Q: What does r²SCAN+rVV10 give for Ba2YIn2Bi4 (#12)?
A: The electrons per atom (filled shells, Ba 5p) is 6.0, the band centre from the Fermi level (filled shells, Ba 5p) is -14.48 eV, the electrons per atom (filled shells, Y 4d) is 1.9, the electrons per atom (filled shells, In 5s) is 1.4, the band centre from the Fermi level (filled shells, In 5s) is -5.39 eV and the electrons per atom (filled shells, In 5p) is 1.9.

Q: What does r2SCAN give for La4Rh3Ga (Pmm2)?
A: The electrons per atom (filled shells, Ga 4s) is 1.2, the band centre from the Fermi level (filled shells, Ga 4s) is -6.35 eV, the electrons per atom (filled shells, Ga 4p) is 2.0 and the band centre from the Fermi level (filled shells, Ga 4p) is -1.88 eV.

Task: estimate the r2SCAN result for KGeBS4 (#4).
Answer: electrons per atom (filled shells, S 3p) 4.5 and band centre from the valence band top (filled shells, S 3p) -2.48 eV

Q: What does r2SCAN give for Mn2PtAuSb2 (R3m)?
A: The electrons per atom (filled shells, Sb 5s) is 1.7, the band centre from the Fermi level (filled shells, Sb 5s) is -10.03 eV, the electrons per atom (filled shells, Sb 5p) is 3.8 and the band centre from the Fermi level (filled shells, Sb 5p) is -3.89 eV.

Q: What does r²SCAN+rVV10 give for RbHgTe (#44)?
A: The electrons per atom (filled shells, Te 5p) is 5.1 and the band centre from the Fermi level (filled shells, Te 5p) is -2.14 eV.

Q: What does r2SCAN give for RuTa2O7F (#65)?
A: The electrons per atom (filled shells, F 2p) is 5.5 and the band centre from the valence band top (filled shells, F 2p) is -5.02 eV.

Task: estimate the r2SCAN result for Zn2GaAl2 (C2/m).
Answer: electrons per atom (filled shells, Zn 3d) 9.9, band centre from the Fermi level (filled shells, Zn 3d) -7.95 eV, electrons per atom (filled shells, Ga 4s) 1.3, band centre from the Fermi level (filled shells, Ga 4s) -6.14 eV, electrons per atom (filled shells, Ga 4p) 2.5 and band centre from the Fermi level (filled shells, Ga 4p) -4.02 eV

Task: estimate the r2SCAN result for MgAg3Zn3 (P63/m).
Answer: electrons per atom (filled shells, Ag 4d) 9.9, band centre from the Fermi level (filled shells, Ag 4d) -5.43 eV, electrons per atom (filled shells, Zn 3d) 10 and band centre from the Fermi level (filled shells, Zn 3d) -7.81 eV